Calculated properties

At the HSE06+D3(BJ) level, a neutral hydrogen interstitial defect (H_i) in YSb4Te7 in #164 (36-atom simulation cell, with respect to the elemental phases) (remark: doubtful: it includes the strain energy of another functional's geometry) shows a defect formation energy of -0.15 eV. According to r2SCAN+rVV10, a neutral Bi interstitial in Ca2Zn2Bi3 in P-1 (28-atom cell, from the pure elements) has a defect formation energy of 1.85 eV. At the PBEsol level, a neutral native copper interstitial (Cu_i) in Cu4TlS3 in #123 (32-atom simulation cell, with respect to the elemental phases) shows a defect formation energy of 0.58 eV. According to PBEsol, the neutral tin vacancy (V_Sn) (site 3 of 3) in Sr2Mg3GaSn4 in #115 (30-atom simulation cell, with respect to the elemental phases) has a defect formation energy of 1.08 eV. At the PBEsol level, the neutral germanium vacancy (V_Ge) (site 2 of 3) in Ge5Si7 in #3 (48-atom supercell, Ge-rich conditions) (remark: doubtful) shows a defect formation energy of 3.06 eV. According to PBEsol, a neutral Ga-on-Pd antisite in MnPd2Ga in P4/mmm (32-atom cell, from the pure elements) has a defect formation energy of 0.68 eV. At the optPBE-vdW level, the neutral platinum vacancy (V_Pt) (site 1 of 4) in Mg2Pt9Sn in #123 (24-atom simulation cell, with respect to the elemental phases) shows a defect formation energy of 0.82 eV. According to LAK, the neutral lanthanum vacancy (V_La) in LaYO3 in #187 (30-atom simulation cell, with respect to the elemental phases) (remark: doubtful: it includes the strain energy of another functional's geometry) has a defect formation energy of 11.09 eV.